Calculated properties

surface reaction Rh(CH2CHCH2)(CO)2* + O* ⟶ Rh(CH2CHCH2)(CO)* + CO2* on the Rh(211) slab
functional: rev-vdW-DF2
remark: this method puts whole depositions too far uphill
energy change of the surface reaction, each species adsorbed on its own: 0.23 eV

amorphous TiO2 with 4.1 OH per nm², reaction [C5H6N]* + Ru(tmm)(CO)3 → [C5H6N]Ru(tmm)(CO)2* + CO (Ru(tmm)(CO)3 = tricarbonyl(trimethylenemethane)ruthenium) at a full inhibitor layer of pyridine (bound by pyridine + H* → C5H6N*; 1.4 per nm²), 1.46 nm² cell, gas at 10 Pa
functional: transition-state theory on rev-vdW-DF2//r2SCAN+rVV10
remark: not checked against measurements; a product has no bond to the surface, and might desorb; from a constrained structure, not a true saddle; one patch of a glass that a learned potential made; other bonds change too; the reference layer relaxed to a lower form; with estimated vibrations
base-10 logarithm of the per-site net rate in s⁻¹ at 150 °C, assuming no competing reactions: -23.4
base-10 logarithm of the per-site net rate in s⁻¹ at 250 °C, assuming no competing reactions: -19.0
base-10 logarithm of the per-site net rate in s⁻¹ at 350 °C, assuming no competing reactions: -16.0

vacuum-separated HfO2 (001) slab containing 2 cation planes and constructed from the tetragonal structure (space group P42/nmc), indices referred to a 3.6 × 3.6 × 5.2 Å cell, in-plane lattice parameters optimized, as-cut areas used, clean surfaces, symmetry-constrained
functional: r2SCAN+rVV10
remark: not checked against measurements
parent bulk phase energy with the monoclinic (P21/c) bulk set to zero: 127.8 meV per cation

the gas-phase dissociative ionization e⁻ + MeNHNH2 → NH2NHCH2⁺ + H + 2 e⁻, parent molecule: methylhydrazine
functional: PBE0-D3(BJ)//ωB97X-D3(BJ)
thermochemical reaction threshold ΔE(0 K): 9.75 eV

Cl on O's site in amorphous InGaZnO4 (cooled at 3 K/ps), at an O site originally bonded to Ga at 1.88 Å, Zn at 2.02 Å, Zn at 2.10 Å, In at 2.29 Å, Fermi level at the conduction band minimum, against ½Cl2 and ½O2
functional: r²SCAN
remark: a learned potential made the glass; not checked against measurements; one site in one model; includes a lasting rearrangement of the glass
defect formation energy E^f[X^q] for q = +1: 1.36 eV
defect formation energy E^f[X^q] for q = -1: 3.63 eV

CrB-type HfAl (Cmcm)
functional: r²SCAN
remark: not checked against measurements
SF,open/SF,total: 74 %
closed hole pocket share of the Fermi surface area: 26 %

orthorhombic PdSi (palladium silicide) (Pnma), randomly distributed Pd_Si substitutional defects, defect-to-lattice-site ratio 6.2:100, corresponding to 12% of the silicon positions
functional: PBEsol
remark: a cell changed shape, which a film might not allow
RMS atomic displacement from lattice sites: 0.22 angstrom
largest principal strain against the perfect crystal at equal volume (in any cell, uncertain by up to 2 points): 7.7 %

La2Rh3Si5 (Ibam), r2SCAN structure, axes c < a < b
functional: PBEsol + Boltzmann transport with a constant relaxation time
remark: the same calculation in r2SCAN missed its lab check on Hall coefficients for a constant mean free path
weak-field ordinary Hall coefficient at 295 K with the magnetic field along the a axis: -2.58 ×10⁻¹⁰ m³/C
ordinary Hall effect (OHE) coefficient in a weak b-axis magnetic field at 295 K (negative for electrons): -1.75 ×10⁻¹⁰ m³/C
normal Hall coefficient at 295 K in a weak magnetic field parallel to c (negative for n-type conduction): -0.039 ×10⁻¹⁰ m³/C
ordinary ⟨RH⟩ (295 K, B → 0, orientation average): -1.46 ×10⁻¹⁰ m³/C

single gas-phase pair of neutral Cs and W atoms, most stable electronic state found within the spin-unrestricted approach
functional: scalar-relativistic Hartree-Fock
remark: unlike r2SCAN's
2M_S at R = 1.6 Å: 5
2M_S at R = 1.8 Å: 5

gaseous HfCl3(OSiMe3), name: trichloro(trimethylsiloxo)hafnium
functional: binary-encounter-Bethe (BEB) theory on Hartree-Fock orbitals with an ωB97M-V threshold
remark: not checked against measurements; Hartree-Fock's electronic state may differ from DFT's
maximum total electron-impact ionization cross section: 24.9 Å²
energy of the electron-impact ionisation cross-section maximum: 74 eV

In-Ga-Zn oxide (amorphous, 1:3:2 metal atomic ratio), O atom (bonded to 1 Ga and 2 Zn; 3.77 Å from the defect) at an O vacancy holding two H (charge +2; as one H on metal and a hydroxyl; the missing O was bonded to 2 Ga and 1 Zn; nearest metals Ga at 1.9 Å, Ga at 2.0 Å, Zn at 2.9 Å, Ga at 3.3 Å and Ga at 3.3 Å)
functional: r²SCAN
remark: such values missed their lab check; a learned potential made the glass
¹⁷O C_Q: 5.15 MHz
electric field gradient asymmetry parameter: 0.43

L10 CuAu
functional: RPBE + Boltzmann transport with electron-phonon scattering
remark: the same calculation in r2SCAN missed its lab check; the lattice has imaginary phonons at 295 K in one or more functionals
ρph along the a axis at 295 K: 3.30 μΩ·cm
phonon-limited electrical resistivity along c at 295 K: 3.56 μΩ·cm
phonon-limited electrical resistivity at 295 K from the direction-averaged conductivity: 3.39 μΩ·cm
electron mean free path at 295 K, ρλ/ρph: 24.6 nm

gaseous BF3(OMe2)⁻, doublet, in loosely held pieces, anion of: (dimethyl ether)trifluoroboron
functional: ωB97X-D3(BJ)
B Hirshfeld charge: 0.20 e
Hirshfeld charge on each F atom: -0.28 e
Hirshfeld spin on B: 0.00
Hirshfeld spin density on each fluorine atom: 0.00

Si(100)(2×1) saturated with one OH/H pair per dimer (all OH on one side of the row), reaction O-H* + HfCl4 → O-HfCl3* + HCl, 1.18 nm² surface unit cell, gas-phase pressure of 10 Pa
functional: transition-state theory on r2SCAN+rVV10
remark: this method missed its lab check on sticking probabilities
base-10 logarithm of the per-site net rate in s⁻¹ at 150 °C, assuming no competing reactions: 4.1
base-10 logarithm of the per-site net rate in s⁻¹ at 250 °C, assuming no competing reactions: 4.0
base-10 logarithm of the per-site net rate in s⁻¹ at 350 °C, assuming no competing reactions: 3.5
base-10 logarithm of the per-site net rate in s⁻¹ at 450 °C, assuming no competing reactions: 2.9

O vacancy in the vicinity of the a-In3GaZn2O8/a-HfO2 interface, 0.5 Å into the amorphous In3GaZn2O8 from interface 2, total charge +1, reaction: H in the O vacancy → the vacancy + H on a nearby anion
functional: r2SCAN + harmonic transition-state theory
remark: one path at one site in one model; may include a change elsewhere in the stack; only H's modes are counted; no tunnelling; not checked against measurements
deuterium kinetic isotope effect (kH/kD) on the forward rate constant at 125 °C: 1.7
deuterium kinetic isotope effect (kH/kD) on the forward rate constant at 400 °C: 1.5

4H-SiC, (C_Si–F_C) defect complex, minimum-energy configuration at every charge state
functional: DD-r2SCAN
remark: not checked against measurements
lowest eigenvalue of the elastic dipole tensor in charge state +1, with the Fermi level at the VBM (positive for lattice expansion): -14.9 eV
intermediate principal value of the force dipole tensor (elastic dipole, positive for dilation of the crystal) in the +1 charge state, EF at the valence band top: -2.7 eV
P_max(q = +1, EF = E_VBM), largest eigenvalue of the elastic dipole tensor (positive = expansion): 6.6 eV

adlayer of WCp on W(110), cell cross-section 1.78 nm^2
functional: r2SCAN+rVV10//rev-vdW-DF2
remark: not checked against measurements
average formation energy per adsorbed species at 0.6 per square nanometre, referred to solid tungsten and the gases CH4 and H2: 5.39 eV
average formation energy per adsorbed species at 1.7 per square nanometre, referred to solid tungsten and the gases CH4 and H2: 4.87 eV
average formation energy per adsorbed species at 2.2 per square nanometre, referred to solid tungsten and the gases CH4 and H2: 4.97 eV
average formation energy per adsorbed species at 2.8 per square nanometre, referred to solid tungsten and the gases CH4 and H2: 5.02 eV
average formation energy per adsorbed species at 3.4 per square nanometre, referred to solid tungsten and the gases CH4 and H2: 5.04 eV
average formation energy per adsorbed species at 3.9 per square nanometre, referred to solid tungsten and the gases CH4 and H2: 5.25 eV

Ni2Al3 (P-3m1), interstitial Co
functional: r2SCAN + defect scattering theory
remark: not checked against measurements; it's magnetic in only some functionals
isotropic average of the dilute-limit defect resistivity per at.%: 6.22 μΩ cm per at.%
Δρ0,a/c in the dilute limit: 5.60 μΩ cm per at.%
residual resistivity increase per at.% of defects along [001], dilute limit: 7.45 μΩ cm per at.%

gas-phase dissociation Mg(EtCp)⁺ → Mg⁺ + EtCp
functional: ωB97M-V//ωB97X-D3(BJ)
remark: not checked against measurements
dissociation energy D_0: 3.02 eV

interstitial H near the interface of nitrided SiO2 on 4H-SiC(11-20), 3.8 Å into the 4H-SiC from interface 2, bonded to 1 C + 1 Si at charge +1, bonded to 3 Si at charge -1, Fermi level at the VBM of 4H-SiC, against H2 molecules
functional: HSE06
remark: one site in one model; not checked against measurements
E^f (q = +1): 0.56 eV
E^f (q = 0): 3.01 eV
E^f (q = -1): 4.17 eV

reactant-side complex (gas-phase oxidative addition, W(CO)5 + CH3OH → WH(CH3O)(CO)5), multiplicity: singlet
functional: PW6B95-D3(BJ)//ωB97X-D3(BJ)
remark: not checked against measurements
298 K enthalpy referenced to the isolated reactants: -96.2 kJ/mol

surface-bound CH3O on the (0001) facet of ruthenium, cell cross-section 1.02 nm^2
functional: rev-vdW-DF2
E_f/adsorbate (mean) at 1.0 per nm², gas references CH4, H2O and H2: 0.34 eV
E_f/adsorbate (mean) at 2.0 per nm², gas references CH4, H2O and H2: 0.37 eV
E_f/adsorbate (mean) at 3.9 per nm², gas references CH4, H2O and H2: 0.45 eV
E_f/adsorbate (mean) at 5.9 per nm², gas references CH4, H2O and H2: 0.54 eV
E_f/adsorbate (mean) at 6.9 per nm², gas references CH4, H2O and H2: 0.56 eV
E_f/adsorbate (mean) at 7.9 per nm², gas references CH4, H2O and H2: 0.61 eV

vacuum-separated Hf0.5Zr0.5O2 (101) slab containing 5 cation planes and constructed from the tetragonal structure (space group P42/nmc), 5 H2O adsorbed on each side of the slab per 45 Å² cell, Hf and Zr on alternating planes, indexed to a 3.6 × 3.6 × 5.2 Å bulk cell
functional: one-shot HSE06 on r2SCAN+rVV10 orbitals and geometries
remark: not checked against measurements; some molecules are loosely bound and turn easily; sensitive to the arrangement of H
ionization energy shift with respect to the bare film (referenced to the bulk band edge, average of both faces): -1.82 eV

gas-phase reaction AsH2(nPr) → AsH3 + propene
functional: ωB97M(2)//PBE0-D3(BJ)
remark: not checked against measurements
enthalpy of activation at 298 K (one step): 273.6 kJ/mol

zincblende AlN with 29.2% Sc cation substitution, relaxed lattice parameters and positions (zero stress), one Al34Sc14N48 SQS, no configurational averaging
functional: r2SCAN+rVV10
unit-cell parameter a: 4.510 angstrom

an O vacancy near the interface of monoclinic HfO2(001) on amorphous SiO2, 0.5 Å into the monoclinic HfO2 from interface 2
functional: r²SCAN
remark: one site in one model; one charge is only metastable; the same calculation in HSE06 missed its lab check
Fermi level above the monoclinic HfO2 VBM at which charge states -1 and -2 have equal formation energy: 4.96 eV

wurtzite GaN (P63mc), point defect Ti_i, total spin moment of 0 μB in the +4 charge state and 1 μB in the +3 charge state
functional: HISS
remark: an unsure charge correction; from an extrapolated curve; such barriers missed their lab check, and real ones can be far lower
classical activation energy for electron capture at charge +4, from the CC diagram: 1.93 eV

(Al, Cl)-codoped TiO2 in the α-PbO2 structure (1 Al_Ti + 1 Cl_O in 16 f.u.), relaxed to zero stress, lowest-energy configuration sampled
functional: HSE06 on r2SCAN+rVV10 geometries
remark: the same calculation in r2SCAN+rVV10 missed its lab check; the rutile cell can't hold a distortion that may lower it; these methods wrongly put other TiO2 phases below rutile; the α-PbO2-type cell's phonons weren't tested
relative energy (rutile = 0): 17.0 meV per formula unit

N-adsorbed NiAl(110) (θ = 8.7 N/nm², initially adsorbate-free surface), reaction N(g) → N(surface), 0.92 nm^2 surface supercell
functional: rev-vdW-DF2//r2SCAN+rVV10
remark: r2SCAN+rVV10 missed its lab check; a rebuilt layer, which a real surface needn't reach; r2SCAN+rVV10's magnetism here may be an artefact; this coverage is unstable against its neighbours, or a lower structure was missed
coverage-averaged reaction energy, 0 → this coverage: -5.53 eV

rhombohedral LiNbO3 (lithium niobium oxide) (R3c), LiNbO3-type, uniaxial tension along [10-1-1], other stress components relaxed
functional: r²SCAN
lateral strain in the [-12-10] direction at 11.2% elongation: -1.8 %
lateral strain in the [-12-10] direction at 12.5% elongation: -1.7 %

pristine Cu(111), reaction [C6H5S]* + HfCp(NMe2)3 → NMe2* + [C6H5S]Hf(C5H5)(NMe2)2 (HfCp(NMe2)3 = (cyclopentadienyl)tris(dimethylamido)hafnium) at a full inhibitor layer of benzenethiol (bound by PhSH → C6H5S* + ½ H2; 5.4 per nm²), less one molecule per cell,, 1.48 nm² surface unit cell, gas-phase pressure of 10 Pa
functional: transition-state theory on rev-vdW-DF2//r2SCAN+rVV10
remark: not checked against measurements; a higher saddle may lie on the way; a surface atom is drawn up, over an unknown barrier; an inhibitor lifts off the surface, over an unknown barrier; from a constrained structure, not a true saddle; the separated products may be too high; with estimated vibrations
base-10 logarithm of the per-site net rate in s⁻¹ at 150 °C, assuming no competing reactions: -26.5
base-10 logarithm of the per-site net rate in s⁻¹ at 250 °C, assuming no competing reactions: -20.9
base-10 logarithm of the per-site net rate in s⁻¹ at 350 °C, assuming no competing reactions: -17.2

gas-phase reaction IrH(CO)4 → IrH(CO)3 + CO
functional: ωB97M-V//PBE0-D3(BJ)
remark: not checked against measurements
ΔrH(298 K): 99.6 kJ/mol